Calculated properties

MgO, Mg vacancy, +2 charge state, total spin 2, point group close to D4h; DD-PBE0 on HSE06 geometries (remark: HSE06, which gave the structure, may spread the hole too far); integrated spin density summed over all Mg sites -0.06 electrons; integrated spin density summed over all O sites 4.06 electrons
α-quartz SiO2 (P3221), Mg on Si's site next to N on O's site, charge +2, spin 1/2, about C1 symmetry; r²SCAN on HSE06 geometries; integrated spin density summed over all Mg sites 0.01 electrons; integrated spin density summed over all N sites 0.76 electrons; integrated spin density summed over all O sites 0.20 electrons; integrated spin density summed over all Si sites 0.03 electrons
β-Si3N4 (P63/m), Mg–O defect pair (Mg_Si–O_N), charge state 0, total spin 1/2, N site with CN = 3 (avg. N–Si 1.74 Å), point group ≈ C1; PBEsol on HSE06 geometries; integrated spin density summed over all Mg sites 0.00 electrons; integrated spin density summed over all N sites 0.98 electrons; integrated spin density summed over all O sites 0.00 electrons; integrated spin density summed over all Si sites 0.02 electrons
rutile TiO2 (P42/mnm), Mg on Ti's site, charge -1, spin 1/2, about Cs symmetry; HSE (remark: this charge is never the stable one); integrated spin density summed over all Mg sites 0.00 electrons; integrated spin density summed over all O sites 1.05 electrons; integrated spin density summed over all Ti sites -0.05 electrons